With r²SCAN, we obtain for the (100) facet of monoclinic LaTiO3 (lanthanum titanium trioxide) in C2/m (thickness t = 13.1 Å) a workfunction of 1.65 eV.